Calculated properties

Q: What does scalar-relativistic r2SCAN give for a neutral Tc atom interacting with a neutral Re atom in vacuum (lowest electronic state found, interaction energy divided by the bare nuclear Coulomb repulsion) (remark: not checked against measurements; r2SCAN's free Tc atom has a configuration that isn't the lowest in CCSD(T); lacks spin-orbit coupling, which matters here)?
A: The screening function χ at an internuclear separation of 1.8 Å is -6.96e-05 and the screening function χ at an internuclear separation of 2 Å is -0.000129.